Calculated properties

| crystal | system | functional | Ge–O_LG distance (LG: leaving group) [Å] | d(Ge–F) of the new bond [Å] | ∠(new ligand–central atom–leaving group) [degrees] |
|---|---|---|---|---|---|
| intermediate IM2 in the Ge-O bond-breaking reaction of HF2⁻(aq) with the GeO model cluster Ge(OH)-OGeOH | 3 further explicit waters, etchant at 1 mol/L, associative path; at this point: adduct | B3LYP-D4/C-PCM | 2.047 | 1.913 | 90 |